First-principles data

| Formula | Symmetry | Case | Functional | Remark | Result |
|---|---|---|---|---|---|
| 4H-SiC | - | substitutional Cl on the C site next to the H interstitial (Cl(C)–H(i)), 4H polytype, charge 0, Cs symmetry, local vibrational mode: the 3rd highest of 3, a bend or wag of H across its bond to Si | r²SCAN | - | harm. freq. 1408 cm-1; wavenumber ν̃ in the harmonic approximation for ²H on the defect's H site 1045 cm-1 |
| diamond cubic Si | Fd-3m | As on Si's site next to B on Si's site, charge 0, C3v symmetry, local vibrational mode: the highest of 2, 2-fold degenerate | HSE06 at r2SCAN's lattice | - | harmonic wavenumber for a supercell of 64 lattice sites with single-k-point sampling 636 cm-1 |
| alpha-quartz SiO2 | No. 154 | substitutional B on the Si site next to the Li interstitial (B(Si)–Li(i)), charge 0, C1 but nearly C2 symmetry, local vibrational mode: the 3rd highest of 4, in a phonon gap | RPBE at r2SCAN's lattice | its lab check passed, but had no case like this | harm. freq. 916 cm-1 |
| cubic Y2O3 | - | substitutional Al on the Y site next to the H interstitial (Al(Y)–H(i)), charge +1, C1 symmetry, local vibrational mode: the 3rd highest of 6, a bend or wag of H across its bond to O | r²SCAN | the structure may be metastable in r2SCAN | harm. freq. 809 cm-1 |
| Hf1 O4 Zr1 | No. 7 | substitutional Ta on the Hf site next to the H interstitial (Ta(Hf)–H(i)), polar orthorhombic phase, Hf and Zr in alternate (001) planes, charge -2, C1 symmetry, local vibrational mode: the 2nd highest of 3 | PBEsol at r2SCAN's lattice | - | harm. freq. 1300 cm-1 |
| (OH + H)/Ge(100)-(2×1) with one pair on every dimer and all pairs oriented alike along the row | - | band of the Hf-Cl stretch of Cl bonded to Hf (the lower in wavenumber of 2 such; one mode per cell) at the reacting site after the step O-H* + HfCl4 → O-HfCl3* + HCl, computational cell 1.3 nm² in area | r2SCAN+rVV10 | the product may have lower forms | harm. freq. 306 cm-1; harmonic wavenumber after deuteration (H → D) 304 cm-1 |
| 2H-MoS2 | P63/mmc | O on S's site next to W on Mo's site, 2H polytype, at the measured lattice, charge 0, Cs symmetry, local vibrational mode: the 2nd highest of 3 | GGA-PBEsol | may lie within the host's longitudinal optical band | harm. freq. 490 cm-1 |
| HfO2(-111) (monoclinic, hydroxylated, terminal OH 2.3/nm², bridging OH 2.3/nm²) | - | band of the antisymmetric C-H stretch of CH3 bonded to N (the lower in wavenumber of 2 such; one mode per cell) at the reacting site after the step O-H* + SiMe2(NMe2)2 → O-SiMe2(NMe2)* + HNMe2, computational cell 1.3 nm² in area | GGA-PBEsol | such values missed their lab check in r2SCAN+rVV10; the product may have lower forms | harm. freq. 2976 cm-1 |